| compound | space group | case | theory | remark | result |
|---|---|---|---|---|---|
| HZO (HfZrO$_4$) | Pc, No. 7 | complex formed by Ta on the Hf site and Y on the Zr site, polar orthorhombic phase, Hf and Zr in alternate (001) planes, charge +1, spin 1/2, about C1 symmetry, nucleus: O with 2 Hf at 2.05 to 2.28 Å and 1 Zr at 2.17 Å, 2.39 Å from the atom with the most spin | r²SCAN on HSE06 geometries | a lower, rearranged state exists; in a test radical the isotropic part was over 25% off the all-electron value | isotropic ¹⁷O hyperfine coupling a -45.4 MHz; axial ¹⁷O hyperfine coupling b (A∥ = a + 2b) -44.0 MHz |
| zinc-blende SiGe | F-43m, No. 216 | complex formed by P on the Ge site and P on the Si site, an ordered alloy, charge +1, spin 1/2, about C3v symmetry, nucleus: Ge with 4 Si at 2.40 Å, 6.19 Å from the atom with the most spin, mean of 3 alike | r²SCAN on HSE06 geometries | - | net spin on the atom (in its Voronoi cell) 0.015 electrons |
| uncoated ZrN(100) substrate | - | ordered monolayer of the amine C8H19N (R-NH2 → RNH2*, R = octyl), grafting density 4.77 molecules/nm², 1 per simulation cell | BEEF-vdW on rev-vdW-DF2 geometries | not checked against measurements | reaction energy per molecule (from the uncoated surface and the gas, negative if favourable) -1.21 eV; work function of the uncoated surface 2.71 eV |
| hydroxylated monoclinic HfO2(001), with 7.6 bridging OH per nm² | - | C atom (in C2H6HfN; bonded to 3 H and N; one of 2 alike) of the adsorbed product of the step O-H* + (O)2Hf(NMe2)2* → (O)3Hf(NMe2)* + HNMe2 (earlier: Hf(NMe2)4 binds at O-H and loses NMe2 as HNMe2, then the grafted group loses NMe2 as HNMe2 to another O-H), coverage 0.95 per nm² | HSE06 ΔSCF on r²SCAN+rVV10 geometries | its lab check passed, but had no case like this; the product may have lower forms | core-level C 1s binding energy (from the vacuum level of the adsorbate-free surface, calibrated to one measured line) 290.23 eV |
| C-type dysprosium oxide | - | Ag interstitial | HSE06 | a lower state may be missing; the carriers may be the host's own; a charge may not be stable; a further charge may be stable; this method missed its lab check | highest stable charge 3 e |
| 4H-silicon carbide | - | complex formed by As on the Si site and Be on the Si site, 4H polytype, charge 0, spin 1/2, on the hexagonal site of Si and the quasi-cubic site of Si, about C1 symmetry, nucleus: C with 3 Si at 1.86 Å, with the most spin | DD-PBE0 on HSE06 geometries | - | isotropic ¹³C hyperfine coupling a 60.6 MHz; axial ¹³C hyperfine coupling b (A∥ = a + 2b) 49.1 MHz; net spin on the atom (in its Voronoi cell) 0.529 electrons |
| SiHCl3 adsorbed on Si-terminated TaSi2(10-12) precovered with 6.5 I per nm² | - | 1.53 nm² cell | RPBE//rev-vdW-DF2 | the same calculation in rev-vdW-DF2 missed its lab check on clean surfaces; the surface itself rearranges; an adsorbed state may be short-lived; the search may have missed a lower arrangement of the layer | adsorption energy (negative if bound) 0.21 eV; change in adsorption energy from the clean surface (positive if weaker) -0.02 eV |
| corundum (alumina) | - | complex formed by Zn on the Al site and Zr on the Al site, charge -1, spin 1/2, about C1 symmetry, nucleus: Al with 6 O at 1.81 to 2.00 Å, 3.29 Å from the atom with the most spin | PBEsol on HSE06 geometries | - | quadrupole coupling eQVzz/h of ²⁷Al -4.02 MHz; net spin on the atom (in its Voronoi cell) 0.007 electrons |
| non-crystalline Ga-Zn oxide of metal composition Ga:Zn = 5:1 | - | Ga atom (bonded to 4 O and 1 H; to 4 O without the defect; 1.78 Å from the defect) at an O vacancy holding one H (charge -1; as H on metal; the missing O was bonded to 2 Ga and 1 Zn; nearest metals Ga at 1.4 Å, Ga at 1.8 Å, Zn at 2.8 Å, Ga at 3.2 Å and Ga at 3.3 Å) | HSE06 on r²SCAN geometries | such values missed their lab check; a learned potential made the glass; metals trap two of the electrons | quadrupole coupling C_Q of ⁷¹Ga 21.8 MHz |
| rutile SnO2 | P42/mnm | Os on Sn's site, charge +3, spin 1/2, about D2h symmetry | PBEsol on HSE06 geometries | - | net spin on all the O atoms 0.38 electrons; net spin on all the Os atoms 0.54 electrons; net spin on all the Sn atoms 0.07 electrons |
| Ruddlesden-Popper Sr5Ti4O13 with 1 Ba for Sr in 2 formula units | - | stress-free, space group P1, the ideal Ruddlesden-Popper cell's axes a ≤ b | PBEsol | not checked against measurements | lattice constant a 3.900 Å; lattice constant b 3.901 Å; lattice constant c 35.864 Å; volume per formula unit 272.78 Å³; mean bond angle at the anions that join octahedra 176.5 degrees |
| single Mg adatom at a close-packed step of Nb(110) | - | - | transition-state theory on PBEsol | the same calculation in r2SCAN+rVV10 missed its lab check on barriers | rate per path of hopping along the step's foot (25 °C) 1e+10 s⁻¹; rate per path of hopping along the step's foot (100 °C) 3e+10 s⁻¹; rate per path of hopping along the step's foot (250 °C) 1.1e+11 s⁻¹ |